Calculated properties

GaSiO3 (P-31m) was studied in DFT-HSE06, where its computed VBM–CBM gap equals 5.21 eV.

AsGa3InN3 (P3m1) was studied in DFT-r2SCAN, where its formation enthalpy equals -0.21 eV atom⁻¹.

Within SCAN+rVV10, SnTi3 (Pm-3n) is found to have a formation enthalpy of -0.39 eV atom⁻¹.

Br6LaRbSn (P312) (-1% equibiaxial strain in (11-20)) was studied in DFT-r2SCAN (remark: without LO-TO splitting), where its top zone-centre optical mode equals 164 cm⁻¹.